Simulation summary

Within BEEF-vdW, Lu₂La₂SiGeO (Cmcm) is found to have a density of electronic states g(E) within roughly 0.4 eV on either side of the Fermi level of 0.755 states/eV per atom.
Within HSE, CrMoB4 (P6/mmm) is found to have a density of electronic states g(E) within roughly 0.4 eV on either side of the Fermi level of 0.242 states/eV per atom, a near-EF spin polarization of 16.76 % and a largest local magnetic moment (spin contribution) of 2.539 μB.
W₅Te₈ (C2/m) (lattice fixed to that of Cr₅Te₈) was studied in AM05, where its density of electronic states g(E) within roughly 0.4 eV on either side of the Fermi level equals 0.641 states/eV per atom.
WMoV₉ (Cm) was studied in GGA-PBEsol, where its density of electronic states g(E) within roughly 0.4 eV on either side of the Fermi level equals 1.350 states/eV per atom.
Within mBEEF, Ti₆ZrHfN₈ (Fmmm) (sheared by +3% between the [100] and [010] axes) is found to have a density of electronic states g(E) within roughly 0.4 eV on either side of the Fermi level of 0.399 states/eV per atom.
Within r²SCAN+SOC, HgSnBi2 (Fm-3m) is found to have a density of electronic states g(E) within roughly 0.4 eV on either side of the Fermi level of 0.570 states/eV per atom.
Within HSE, NiPd₂ (I4/mmm) (AFM, alternating (001) planes) (remark: doubtful: the run may have ended in a false, metastable or unconverged electronic or spin state) is found to have a density of electronic states g(E) within roughly 0.4 eV on either side of the Fermi level of 0.367 states/eV per atom and a largest local magnetic moment (spin contribution) of 1.343 μB.
MoGa (I41/amd) was studied in r²SCAN, where its density of electronic states g(E) within roughly 0.4 eV on either side of the Fermi level equals 0.652 states/eV per atom.